First-principles data

La2YLuO4Te2 (Amm2) was studied in PBEsol, where its hole effective mass (harmonic mean over directions) equals 0.462 mₑ, its Voigt–Reuss–Hill shear modulus equals 33.49 GPa, its isotropic Young's modulus in the Voigt–Reuss–Hill (VRH) scheme equals 88.21 GPa, its ω_max(Γ) of the simulation cell equals 559.6 cm^-1, its ΔH_mix relative to LaYO2Te (I4mm) and LaLuO2Te (I4mm) equals -0.068 meV/atom and its Poisson's ratio (Voigt–Reuss–Hill average) equals 0.317.
Hf3TiS8 (R-3m) was studied in r²SCAN+D3(BJ), where its hole effective mass (harmonic mean over directions) equals 0.727 mₑ.
Within MS1, SrSO2 (Aea2, #41) is found to have a hole effective mass (harmonic mean over directions) of 1.751 mₑ.
Ca2Pb4Se3S3 (Pmmm, #47) was studied in r²SCAN-L, where its hole effective mass (harmonic mean over directions) equals 0.308 mₑ and its median optical transition energy equals 3.750 eV.
Within PBEsol, Ag2Zn2TeO6 (C2/m, #12) is found to have a hole effective mass (harmonic mean over directions) of 1.642 mₑ, a Voigt–Reuss–Hill shear modulus of 25.04 GPa, an isotropic Young's modulus in the Voigt–Reuss–Hill (VRH) scheme of 68.10 GPa, a Poisson's ratio (Voigt–Reuss–Hill average) of 0.360 and an isotropic aggregate VP of 4.300 km s⁻¹.
A 2D sheet of TlNbOBr4 (C2, #5) (2L) was studied in r²SCAN+rVV10, where its hole effective mass (harmonic mean over directions) equals 0.542 mₑ.
A sheet of Al3B5N5P3 (Cm) (1 layer) was studied in r²SCAN+D3(BJ)-ATM, where its hole effective mass (harmonic mean over directions) equals 0.308 mₑ.
Mg3SnSe4 (I-42m, #121) was studied in PBEsol, where its hole effective mass (harmonic mean over directions) equals 0.712 mₑ, its c11 equals 51.79 GPa, its c12 equals 39.91 GPa, its c13 equals 39.44 GPa and its c33 equals 48.47 GPa.
Within r2SCAN, CrAlSe3 (Cmc21, #36) is found to have a hole effective mass (harmonic mean over directions) of 0.723 mₑ and a highest spin moment of any atom of 3.055 Bohr magnetons.
Within HSE06, MoBiF6 (R-3, #148) (remark: doubtful) is found to have a hole effective mass (harmonic mean over directions) of 2.945 mₑ.
Within HSE06, K2AuI3Br2 (P-1, #2) (remark: doubtful) is found to have a hole effective mass (harmonic mean over directions) of 0.159 mₑ.
Within HSE06, MgAlGaS2Se2 (P1, #1) is found to have a hole effective mass (harmonic mean over directions) of 1.264 mₑ and a ΔH_mix relative to MgGa2S2Se2 (P1) and MgAl2S2Se2 (P1) of 0.585 meV/atom.
In3P2As (C2, #5) was studied in r2SCAN, where its hole effective mass (harmonic mean over directions) equals 0.121 mₑ.
Within PBEsol, Al5As4P (I-4, #82) is found to have a hole effective mass (harmonic mean over directions) of 0.255 mₑ.
Within rev-vdW-DF2, a 2D sheet of HfNAt (Pmmn, #59) (layer number N = 1) is found to have a hole effective mass (harmonic mean over directions) of 0.508 mₑ.
A 2D sheet of GaSF (P3m1, #156) (layer number N = 1) was studied in rVV10, where its hole effective mass (harmonic mean over directions) equals 0.380 mₑ.
Sr2ZnPAs (P21/m) was studied in PBEsol+D3(BJ), where its hole effective mass (harmonic mean over directions) equals 0.143 mₑ.
MgCdZnSe2S (C2, #5) was studied in LDA, where its hole effective mass (harmonic mean over directions) equals 0.341 mₑ and its ΔH_mix relative to MgCdZnS3 (Imm2) and MgCdZnSe3 (Imm2) equals 3.986 meV/atom.
Within r2SCAN, TlIn4I5 (Immm) (remark: doubtful) is found to have a hole effective mass (harmonic mean over directions) of 0.304 mₑ.
Within r2SCAN, Sr4Cu4SOSe2F4 (I4mm) (remark: doubtful) is found to have a hole effective mass (harmonic mean over directions) of 1.037 mₑ.
Within r²SCAN+D3(BJ), BeZnS2 (I-42d, #122) is found to have a hole effective mass (harmonic mean over directions) of 0.612 mₑ.
Within LDA, Tl2ZrBr6 (R-3) is found to have a hole effective mass (harmonic mean over directions) of 1.277 mₑ.
Within BLYP, LiNbRhIn (F-43m) (remark: doubtful) is found to have a hole effective mass (harmonic mean over directions) of 0.261 mₑ.
Within optPBE-vdW, Sr3Ca5Ni2S12 (R32, #155) is found to have a hole effective mass (harmonic mean over directions) of 0.685 mₑ.